DFT results

[r2SCAN + SOC] NaAg₂AsO₄ (I-42m, tetragonal): valence-band spin-splitting energy = 140 meV, conduction-band spin splitting Δ_c = 0.00 meV, conduction band spin splitting parameter α_c = 0.06 eV Å
[r2SCAN meta-GGA] Y6GaSe5 (C2/m): real part of the relative permittivity at 633 nm = 1.2, imaginary part of the dielectric constant at a wavelength of 633 nm = 6.6
[r2SCAN+rVV10] NaB(OH)₄ (P2₁/c, monoclinic): K/G = 2.79, longitudinal acoustic velocity = 4.88 km s⁻¹, shear wave velocity = 2.40 km s⁻¹, mean acoustic wave velocity = 2.70 km s⁻¹, Θ_D = 395 K, κ_L,min = 1.3 W/m-K
[r2SCAN+rVV10] CsLiSnCl₆ (P312, trigonal): m_e* = 1.60 m_0
[r2SCAN meta-GGA] Ag2S (Cmcm): C44 = 5.2 GPa, C55 = 8.4 GPa, C66 = 8.5 GPa
[r2SCAN meta-GGA] Zr₈NiCu₃ (P4/mmm, tetragonal): 4d-projected electron count per Zr site in the occupied bands = 3.2, barycentre of the filled part of the Zr 4d band referenced to the Fermi energy = -1.70 eV, 3d-projected electron count per Ni site in the occupied bands = 8.8, barycentre of the filled part of the Ni 3d band referenced to the Fermi energy = -2.14 eV, 3d-projected electron count per Cu site in the occupied bands = 9.7, barycentre of the filled part of the Cu 3d band referenced to the Fermi energy = -3.44 eV
[r2SCAN meta-GGA] Sc₃PtAl₃Sn₂ (P-62m, hexagonal): density of states at the Fermi energy including spin-orbit interaction = 0.53 per eV per atom
[r2SCAN + SOC] TiSnF6 (C2/m): valence-band spin-splitting energy = 0.00 meV, spin-splitting coefficient α_VB = 0.00 eV Å, conduction-band spin splitting Δ_c = 0.00 meV, conduction band spin splitting parameter α_c = 0.00 eV Å